Simulation summary

MgHg3Te4 (space group Amm2) by PBEsol (remark: without LO-TO splitting) → highest-frequency Γ mode without LO–TO splitting 245 cm-1
lithium niobium osmium silicide (LiNbOsSi) (space group No. 216) by LDA (remark: without LO-TO splitting) → highest-frequency Γ mode without LO–TO splitting 467 cm-1
Hg2 Pb1 S1 Se2 (space group No. 156) by PBEsol (remark: without LO-TO splitting) → highest-frequency Γ mode without LO–TO splitting 259 cm-1
manganese gallium germanide (MnGaGe) (space group No. 129) by PET-OMat-S (machine-learned potential) (remark: without LO-TO splitting) → highest-frequency Γ mode without LO–TO splitting 261 cm-1
Ti-Cr-Ni-Al compound TiCrNiAl (space group No. 216) by r2SCAN (remark: without LO-TO splitting) → highest-frequency Γ mode without LO–TO splitting 321 cm-1
CdZn3O4 (space group Pmm2) by PET-OMat-S+D3(BJ) (machine-learned potential) (remark: without LO-TO splitting) → highest-frequency Γ mode without LO–TO splitting 520 cm-1
fluorite-type cobalt disilicide (space group No. 225) by PBEsol (remark: without LO-TO splitting) → highest-frequency Γ mode without LO–TO splitting 343 cm-1
GeSi7 (space group Cm) by PBEsol (remark: without LO-TO splitting) → highest-frequency Γ mode without LO–TO splitting 501 cm-1
PbZn3SSe3 (space group Cm) by r2SCAN (remark: without LO-TO splitting) → highest-frequency Γ mode without LO–TO splitting 327 cm-1
barium iron rhodium phosphide (BaFeRhP2) (space group No. 119), -0.5% [001] uniaxial strain by PBEsol (remark: without LO-TO splitting) → highest-frequency Γ mode without LO–TO splitting 405 cm-1
Ir-Ni-Cu compound IrNiCu (space group No. 107), at the lattice parameters of CoNiCu by SevenNet-0 (machine-learned potential) (remark: without LO-TO splitting) → highest-frequency Γ mode without LO–TO splitting 302 cm-1
barium strontium tantalum oxide (Ba3SrTa2O9) (space group No. 164), biaxially strained by +2% in the (0001) plane by r2SCAN (remark: without LO-TO splitting) → highest-frequency Γ mode without LO–TO splitting 825 cm-1
Sr2LaBiO6 (space group R-3) by r2SCAN (remark: without LO-TO splitting) → highest-frequency Γ mode without LO–TO splitting 638 cm-1
Al2 C1 O1 Sc6 (space group No. 225) by PBEsol (remark: without LO-TO splitting) → highest-frequency Γ mode without LO–TO splitting 568 cm-1
As1 Ga1 In2 N2 (space group No. 156), +1.5% [1-100]/[11-20] shear strain by MACE-MPA-0 (machine-learned potential) (remark: without LO-TO splitting) → highest-frequency Γ mode without LO–TO splitting 535 cm-1
As3 Sc4 Se1 (space group No. 65) by HSE06 (remark: without LO-TO splitting) → highest-frequency Γ mode without LO–TO splitting 280 cm-1